* amorphous Al2O3 capped with amorphous ZrO2, O atom (bonded to 4 Zr at 2.04 to 2.30 Å; 2.4 Å from the defect's centre; 6.0 Å into the amorphous ZrO2 from the other interface) at an O vacancy (charge +1; spin moment 1 μB; 5.7 Å into the amorphous ZrO2 from the interface) in a stack: HSE06 ΔSCF (remark: atoms' shifts narrowly missed their lab check; one small model of the interface; the mean of any spin-split line) core-level O 1s binding-energy shift (relative to the same atom without the defect) 0.45 eV
* Al2O3/4H-SiC(0001) stack, O atom (bonded to 1 Si at 1.72 Å and 2 Al at 1.87 to 1.96 Å; 2.3 Å from the defect's centre; 0.9 Å into the amorphous Al2O3 from the interface at the Si face (0001) of 4H-SiC) at an O vacancy (charge 0; 2.9 Å into the amorphous Al2O3 from the interface at the Si face (0001) of 4H-SiC) in a stack: PBEsol ΔSCF on HSE06 geometries (remark: atoms' shifts narrowly missed their lab check; one small model of the interface) core-level O 1s binding-energy shift (relative to the same atom without the defect) 0.09 eV, initial-state part of the O 1s shift (relative to the same atom without the defect) 0.35 eV, final-state (screening) part of the O 1s shift (relative to the same atom without the defect) -0.26 eV
* amorphous In-Ga oxide (In:Ga = 1:1), O atom (neighbours Ga at 1.85 Å (which has 4 O), In at 2.00 Å (5 O), In at 2.03 Å (5 O); 2.68 Å from the defect) at an O vacancy holding one H (charge +1; as H on metal; the missing O was bonded to 3 In and 1 Ga; nearest metals Ga at 1.9 Å, In at 2.3 Å, In at 2.6 Å, In at 2.7 Å and Ga at 3.6 Å): HSE06 ΔSCF on r2SCAN geometries (remark: not checked against measurements; a learned potential made the glass; without the cell's charged background, about 0.2 eV higher per unit of positive charge) core-level O 1s binding-energy shift (relative to its element's mean in the defect-free film) 0.43 eV
* SiO2-on-Si(001) system compressed by 1.5% along both in-plane axes, O atom (bonded to 2 Si at 1.55 to 1.70 Å with an angle of 173°; 3.2 Å from the defect's centre; 5.7 Å into the amorphous SiO2 from the interface) at interstitial H (charge -1; 5.1 Å into the amorphous SiO2 from the interface) in a stack: HSE06 ΔSCF (remark: atoms' shifts narrowly missed their lab check; one small model of the interface) core-level O 1s binding-energy shift (relative to the mean line inside the amorphous SiO2 without the defect) -2.47 eV
* (101) surface of α-cristobalite SiO2 with a single-silanol density of 4.9 nm⁻², O atom (in C9H17N2O3Zr; bonded to H and O; donating an H bond to O) of the adsorbed product of the step O-Zr(C5H5)(NMe2)2* + O3 → O-Zr(C5H5)(NMe2)(NMeCH2-OOOH)* (earlier: ZrCp(NMe2)3 binds at O-H and loses NMe2 as HNMe2), at a coverage of 0.61/nm²: PBEsol ΔSCF on r2SCAN+rVV10 geometries (remark: not checked against measurements; the product may have lower forms; less sure, as electrons probably drifted into a level that the hole pulls down) core-level O 1s binding-energy shift (relative to O bonded to O in gaseous O3) -2.78 eV
* In-Ga-Zn oxide (amorphous, 2:1:2 metal atomic ratio), O atom (neighbours Zn at 2.05 Å (which has 4 O), In at 2.08 Å (4 O), In at 2.10 Å (6 O), In at 2.17 Å (5 O); 2.25 Å from the defect) at an O vacancy (charge +2; the missing O was bonded to 1 In and 3 Zn; nearest metals Zn at 1.9 Å, Zn at 2.4 Å, Zn at 2.4 Å, In at 2.6 Å and Zn at 3.1 Å): LAK ΔSCF on r2SCAN geometries (remark: not checked against measurements; a learned potential made the glass; without the cell's charged background, about 0.2 eV higher per unit of positive charge) core-level O 1s binding-energy shift (relative to its element's mean in the defect-free film) 0.56 eV
* amorphous Ga-Zn oxide (Ga:Zn = 2:1), O atom (of a hydroxyl; neighbours Ga at 1.85 Å (which has 4 O), Ga at 2.09 Å (5 O); H at 0.987 Å; 0.99 Å from the defect) at interstitial H (charge +1; as a hydroxyl; nearest metals Ga at 2.3 Å, Ga at 2.4 Å, Ga at 2.6 Å, Zn at 2.6 Å and Zn at 3.0 Å): r2SCAN ΔSCF (remark: a learned potential made the glass; without the cell's charged background, about 0.2 eV higher per unit of positive charge) core-level O 1s binding-energy shift (relative to its element's mean in the defect-free film) 0.91 eV
* amorphous Ga-Zn oxide (Ga:Zn = 1:2), O atom (neighbours Ga at 1.85 Å (which has 4 O), Zn at 1.94 Å (4 O), Zn at 1.94 Å (4 O), Zn at 2.32 Å (3 O); 2.58 Å from the defect) at an O vacancy holding one H (charge -1; as H on metal; the missing O was bonded to 1 Ga and 2 Zn; nearest metals Zn at 1.5 Å, Ga at 1.6 Å, Zn at 1.9 Å, Ga at 3.2 Å and Zn at 3.2 Å): r2SCAN ΔSCF (remark: not checked against measurements; a learned potential made the glass; metals trap two of the electrons, and in HSE06 such forms are almost never as stable as charge +1; without the cell's charged background, about 0.2 eV higher per unit of positive charge) core-level O 1s binding-energy shift (relative to its element's mean in the defect-free film) -0.08 eV
* pristine monoclinic HfO2(-111), O atom (in C11H10Co2O5; bonded to C; one of 3 alike) of the adsorbed product of the step CCTBA → CO* + C11H10Co2O5* (CCTBA dissociates at its Co-C bond), at a coverage of 0.76/nm²: r2SCAN ΔSCF on r2SCAN+rVV10 geometries (remark: not checked against measurements; the product may have lower forms; less sure, as electrons probably drifted into a level that the hole pulls down) core-level O 1s binding-energy shift (relative to O bonded to C in gaseous CCTBA) -0.61 eV, final-state (screening) part of the O 1s shift (relative to O bonded to C in gaseous CCTBA) -0.87 eV
* In-Ga-Zn oxide (amorphous, 1:2:1 metal atomic ratio), O atom (neighbours Ga at 1.85 Å (which has 5 O), Ga at 1.87 Å (5 O), In at 2.11 Å (6 O)), defect-free quenched configuration #7: HSE06 ΔSCF on r2SCAN geometries (remark: not checked against measurements; a learned potential made the glass) core-level O 1s binding-energy shift (relative to its element's mean in the defect-free film) -0.59 eV
* model 2 of an amorphous SiO2 film on amorphous InGaZnO4, O atom (bonded to 1 H at 0.98 Å, 1 Si at 1.67 Å and 1 Zn at 2.13 Å; bonded to the added H; 0.1 Å into the amorphous InGaZnO4 from the interface) at an O vacancy with added H (charge +3; 0.6 Å into the amorphous InGaZnO4 from the interface) in a stack: r2SCAN ΔSCF on HSE06 geometries (remark: atoms' shifts narrowly missed their lab check; one small model of the interface; includes a wider rearrangement of the stack; atoms move off their sites; the passivant doesn't stay bonded at the defect) core-level O 1s binding-energy shift (relative to the mean line inside the amorphous InGaZnO4 without the defect) 3.56 eV
* NH2/NH-terminated β-Si3N4(0001) with 6.0 NH2 nm⁻² and 6.0 NH nm⁻², O atom (in a molecule with no bond to the surface; bonded to H and C; donating an H bond to O) of intact adsorbed 2,2,6,6-tetramethyl-3,5-heptanedione (enol), at a coverage of 0.67/nm²: PBEsol ΔSCF on r2SCAN+rVV10 geometries (remark: not checked against measurements) core-level O 1s binding-energy shift (relative to O bonded to H and C in gaseous Hthd) -0.70 eV
* amorphous In-Zn oxide (In:Zn = 1:2), O atom (neighbours Zn at 1.96 Å (which has 4 O), Zn at 2.09 Å (4 O), Zn at 2.10 Å (4 O), In at 2.21 Å (5 O); 3.03 Å from the defect) at an O vacancy (charge +2; the missing O was bonded to 4 Zn; nearest metals Zn at 2.0 Å, Zn at 2.4 Å, Zn at 2.8 Å, Zn at 2.8 Å and Zn at 3.1 Å): LAK ΔSCF on r2SCAN geometries (remark: not checked against measurements; a learned potential made the glass; includes a lasting rearrangement of the glass; without the cell's charged background, about 0.2 eV higher per unit of positive charge) core-level O 1s binding-energy shift (relative to its element's mean in the defect-free film) 0.32 eV
* Al2O3 on (0001) GaN, O atom (bonded to 3 Al at 1.73 to 1.90 Å; 4.3 Å from the defect's centre; 2.9 Å into the amorphous Al2O3 from the interface at the Ga face (0001) of GaN) at interstitial H (charge -1; 3.3 Å into the amorphous Al2O3 from the interface at the Ga face (0001) of GaN) in a stack: PBEsol ΔSCF on HSE06 geometries (remark: atoms' shifts narrowly missed their lab check; one small model of the interface; the glass has partly ordered; includes a wider rearrangement of the stack) core-level O 1s binding-energy shift (relative to the mean line inside the amorphous Al2O3 without the defect) -0.70 eV, initial-state part of the O 1s shift (relative to the mean line inside the amorphous Al2O3 without the defect) -0.69 eV, final-state (screening) part of the O 1s shift (relative to the mean line inside the amorphous Al2O3 without the defect) -0.01 eV
* Ti3AlC(001)/m-HfO2(001)/Ti3AlC(001) stack, O atom (bonded to 2 Hf at 1.97 to 2.04 Å and 1 La at 2.41 Å; bonded to the added La; 2.7 Å into the monoclinic HfO2(001) from the electrode's outer plane) at La on Ti's site (0.5 Å outside the electrode's outer plane) in a stack: r2SCAN ΔSCF (remark: atoms' shifts narrowly missed their lab check; one small model of the interface; atoms move off their sites; the stack's own moments are left out; the shift's zero is unsure by a few tenths of an eV) core-level O 1s binding-energy shift (relative to the mean line 3 to 5.5 Å from the metal in the monoclinic HfO2(001) without the defect) -0.97 eV
* hafnon (HfO4Si), silicon–nitrogen defect pair (Si_Hf–N_O), charge +3, atom: O with 1 N at 1.46 Å, 1 Si at 1.74 Å and 1 Hf at 2.28 Å, 1.5 Å from the defect: PBEsol ΔSCF on r2SCAN geometries (remark: such values missed their lab check) core-level O 1s binding-energy shift (relative to the perfect crystal) 3.22 eV
* amorphous In-Ga-Zn oxide (In:Ga:Zn = 2:1:1), O atom (neighbours In at 2.07 Å (which has 4 O), In at 2.16 Å (5 O), In at 2.20 Å (5 O), In at 2.30 Å (4 O); 2.46 Å from the defect) at an O vacancy holding two H (charge 0; as two H on metals; the missing O was bonded to 3 In; nearest metals In at 1.9 Å, In at 2.1 Å, In at 2.3 Å, In at 3.1 Å and Ga at 3.4 Å): LAK ΔSCF on r2SCAN geometries (remark: not checked against measurements; a learned potential made the glass) core-level O 1s binding-energy shift (relative to its element's mean in the defect-free film) 0.00 eV
* hydroxylated (0001) surface of hexagonal La2O3 with 10.0 OH groups per nm², O atom (bonded to H and C, and to La of the surface; accepting 2 H bonds from O, donating an H bond to O) of intact adsorbed iPrOH, at a coverage of 0.83/nm²: HSE06 ΔSCF on r2SCAN+rVV10 geometries (remark: not checked against measurements; one of several forms of this termination; the surface is metastable, as it has a lower form; a little less sure, as it converged slowly) core-level O 1s binding-energy shift (relative to O bonded to H and C in gaseous iPrOH) -2.68 eV
* In-Ga-Zn oxide (amorphous, 1:4:1 metal atomic ratio), O atom (neighbours Ga at 1.87 Å (which has 4 O), In at 2.11 Å (5 O), In at 2.22 Å (5 O); 2.62 Å from the defect) at an O vacancy holding one H (charge +1; as H on metal; the missing O was bonded to 1 In and 2 Ga; nearest metals Ga at 1.8 Å, Ga at 1.9 Å, In at 2.4 Å, Ga at 3.2 Å and Ga at 3.5 Å): r2SCAN ΔSCF (remark: not checked against measurements; a learned potential made the glass; without the cell's charged background, about 0.2 eV higher per unit of positive charge) core-level O 1s binding-energy shift (relative to its element's mean in the defect-free film) 0.21 eV
* monoclinic O2Zr in P2_1/c, No. 14, vacancy–chlorine defect pair (v_O–Cl_O), charge +1, on the O site with 3 Zr at 2.05 to 2.16 Å, atom: O with 4 Zr at 2.06 to 2.31 Å, 4.4 Å from the defect: PBEsol ΔSCF on r2SCAN geometries (remark: such values missed their lab check) core-level O 1s binding-energy shift (relative to the same site in the perfect crystal) 0.51 eV, core-level O 1s binding-energy shift (relative to the mean over O's sites in the perfect crystal) 0.73 eV
* hydroxylated anatase TiO2(001) slab with 4.7 terminally bound OH per nm² of surface, O atom (in C12H21O2Ti; bonded to C and Ti; accepting an H bond from O; one of 2 alike) of the adsorbed product of the step O-H* + Ti(C5Me5)(OMe)3 → O-Ti(C5Me5)(OMe)2* + MeOH, at a coverage of 0.78/nm²: PBEsol ΔSCF on r2SCAN+rVV10 geometries (remark: not checked against measurements; the real surface's full reconstruction is left out; the product may have lower forms) core-level O 1s binding-energy shift (relative to O bonded to C and Ti in gaseous Ti(C5Me5)(OMe)3) 0.15 eV
* In-Ga-Zn oxide (amorphous, 1:3:2 metal atomic ratio), O atom (neighbours Ga at 1.78 Å (which has 3 O), Zn at 2.01 Å (5 O), In at 2.12 Å (5 O); 2.69 Å from the defect) at an O vacancy holding one H (charge +1; as H on metal; the missing O was bonded to 2 Ga and 1 Zn; nearest metals Ga at 1.8 Å, Ga at 1.9 Å, Zn at 2.2 Å, Ga at 2.9 Å and Zn at 3.4 Å): HSE06 ΔSCF on r2SCAN geometries (remark: not checked against measurements; a learned potential made the glass; without the cell's charged background, about 0.2 eV higher per unit of positive charge) core-level O 1s binding-energy shift (relative to its element's mean in the defect-free film) 0.01 eV
* clean In0.5Ga0.5As(110) surface, O atom (bonded to O, and to As of the surface) of intact adsorbed O2, at a coverage of 0.69/nm²: r2SCAN ΔSCF on r2SCAN+rVV10 geometries (remark: not checked against measurements; the alloy is an ordered stand-in; a bond of the surface opens; less sure, as electrons probably drifted into a level that the hole pulls down) core-level O 1s binding-energy shift (relative to O bonded to 2 H in gaseous H2O) -3.39 eV, final-state (screening) part of the O 1s shift (relative to O bonded to 2 H in gaseous H2O) -5.22 eV
* amorphous In-Ga-Zn oxide (In:Ga:Zn = 2:3:1), O atom (neighbours Ga at 1.87 Å (which has 4 O), Ga at 1.87 Å (4 O), Ga at 1.92 Å (4 O)), defect-free, quenched sample 8: LAK ΔSCF on r2SCAN geometries (remark: not checked against measurements; a learned potential made the glass) core-level O 1s binding-energy shift (relative to its element's mean in the defect-free film) 0.68 eV